Calculated properties

formula, theory, result
"Se_Si in the film at the a-Ti0.50Si0.50/Si interface (wide sample 5, site 14, coordination: 5 Ti, 3 Si)", "PET-MAD (a learned potential, unrelaxed)", E_seg (bulk → site) -1.15 eV
"O hopping along Si³⁺-GeH2(for O)-Si⁴⁺ at a Si(111)/SiO2 interface, model A (across 22: Si-O-Si 141°) at +2.0% strain", hybrid DFT (HSE06), E_form vs. the atom in crystalline Si -0.382 eV; energy difference for the hop (final minus initial) -0.183 eV
O2 interacting with the Os(0001) slab carrying 3/4 ML of chemisorbed oxygen, PET-MAD (a learned potential), E_a for O2 dissociation 0.00 eV; energy of dissociative adsorption of O2 -4.69 eV
a (10-12) grain boundary in Ru with its tight atom taken out, PET-MAD (a learned potential), grain boundary segregation energy per defect -1.44 eV; GB energy 1.50 J/m²; grain boundary expansion 0.305 Å
Ru (10-15) GB with C_i (site 1) + C_i (site 3) + O_Ru (tight site), PET-MAD (a learned potential), grain boundary segregation energy per defect -1.22 eV; GB energy -0.0826 J/m²; grain boundary expansion 0.699 Å
atomic oxygen on the Al monolayer supported on Ag/Pt(111) at a strain of -0.5%, the mean of r²SCAN and BEEF-vdW, E_ads(O) at 1/4 ML -4.22 eV; differential O chemisorption energy (1/4 → 1/2 ML) -4.68 eV; energy change ΔE for reversing the order of the top two layers beneath an oxygen adlayer 1.5 eV per atom
oxygen on Pb(111), PET-MAD (a learned potential), E_ads(O) at 1/4 ML -2.39 eV; differential O chemisorption energy (1/4 → 1/2 ML) -2.47 eV; differential E_ad of O (θ from 1/2 to 1 ML) -2.74 eV; ν(O–surface) at 1/4 ML coverage 281 cm^-1
"Ne hopping along Si⁰-Si²⁺-O at a Si(001)/SiO2 interface, model A (entry 12: Si-Si 2.33 Å, Si-O-Si 138°)", PET-MAD (a learned potential), E_form vs. the atom in crystalline Si -2.70 eV; hopping barrier 0.182 eV
C hopping along Si²⁺-O-Si⁴⁺ at a rough Si(001)/SiO2 interface (across 26: Si-O-Si 159°), hybrid DFT (HSE06), E_form vs. the atom in crystalline Si 4.07 eV; energy difference for the hop (final minus initial) 0.339 eV; hopping barrier 0.339 eV
Σ13(510) W grain boundary with B at interstitial site 1, PET-MAD (a learned potential), grain boundary segregation energy per defect -4.15 eV; grain boundary expansion 0.347 Å
Σ5(310) GB in Mo with interstitial O at site 1, DFT (r2SCAN), grain boundary segregation energy per defect -1.89 eV; GB energy -0.0928 J/m²; grain boundary expansion 0.450 Å; GB resistance-area product (RA) 1.307 fΩ m²
"substitutional As on Si site 1 (1 Ge and 3 Si neighbours) in plane 5 of the a-Ti0.50(Si,Ge)0.50/Si0.5Ge0.5 contact (wide sample 2)", "a tunnelling model on r²SCAN (VASP, relaxed)", log10(contact resistivity in ohm-cm²) -9.27
"Al dopant occupying Si site 2 in plane 1 of an amorphous Ti0.50Si0.50 contact to Si (2 Ti and 2 Si nearest neighbors, sample 10)", a tunnelling model on HSE06+SOC, log10(contact resistivity in ohm-cm²) -8.38
"Li migration along O-Si⁴⁺-P (P substituting for O) in a-SiO2 (model E, site 20, Si-O-Si angles 120° and 127°)", PET-MAD (a learned potential), energy difference for the hop (final minus initial) -0.101 eV; hopping barrier 0.292 eV
"Si hopping along Si⁴⁺-O-Si⁴⁺ in amorphous SiO2, model A (across 1: Si-O-Si 119°)", PET-MAD (a learned potential), energy difference for the hop (final minus initial) -0.376 eV; hopping barrier 0.758 eV
"Pd hopping along S(for O)-Si⁴⁺-S(for O) in amorphous SiO2, model A (around 30: Si-O-Si 127° and 132°)", "HSE06 (VASP, on relaxed structures, force limit: 0.02)", energy difference for the hop (final minus initial) -0.0264 eV; hopping barrier 0.331 eV
insertion AlF + H3Si–SiH3 → H3Si–AlF–SiH3, "OrbMol (a learned potential, on PBE0 structures)", reaction energy ΔE -40.48 kJ mol⁻¹; singlet–triplet gap of the inserting species 70.23 kJ mol⁻¹
"Se in place of Ge in the film of an a-Ti0.50(Si,Ge)0.50-on-Si0.5Ge0.5 contact (site 5 of wide sample 9, coordination 2 Ti + 2 Ge + 2 Si)", "PET-MAD (a learned potential, unrelaxed)", E_seg (bulk → site) -1.66 eV
"As for Si in plane 4 (site 6, with 4 Si as neighbours) at a contact of amorphous Ti0.50Si0.50 on Si, wide sample 6", DFT (r2SCAN), ΔV on dopant incorporation 1.19 Å3; residual energy E_res after removing the dopant 0.00082 eV; absolute value of the volume change that persists after the dopant is removed 0.22 Å3
"Σ3(111) grain boundary in Cu with O in hole 1 and O for its roomy atom and its tight atom taken out, in a 6-fold cell", PET-MAD (a learned potential), grain boundary segregation energy per defect -0.292 eV; GB energy 0.18 J/m²; grain boundary expansion 0.713 Å
"S migration along the Si¹⁺–Si¹⁺–O path at the Si(110)/SiO2 interface (model D, entry 17, Si–Si distance 2.40 Å, Si–O–Si angle 128°) under +4.0% strain", PET-MAD (a learned potential), energy difference for the hop (final minus initial) 2.37 eV; hopping barrier 3.62 eV
atomic oxygen on the V monolayer supported on Zn/Nb(110) at a strain of -2%, PET-MAD (a learned potential), E_ads(O) at 1/4 ML -7.32 eV; differential O chemisorption energy (1/4 → 1/2 ML) -6.32 eV; differential E_ad of O (θ from 1/2 to 1 ML) -5.39 eV; ν(O–surface) at 1/4 ML coverage 478 cm^-1
N hopping along O-Si⁴⁺-O in amorphous SiO2 with an oxygen vacancy (around 13: Si-O-Si 120° and 151°), "r²SCAN (VASP, on a learned potential's structure)", energy difference for the hop (final minus initial) -0.621 eV; hopping barrier 5.15 eV
insertion SiF2 + H3Si–OSiH3 → H3Si–SiF2–OSiH3, "OrbMol (a learned potential, on PBE0 structures)", prereactive complex binding energy 23.46 kJ mol⁻¹; energy of the insertion transition state relative to the free reactants 41.44 kJ mol⁻¹; reaction energy ΔE -147.01 kJ mol⁻¹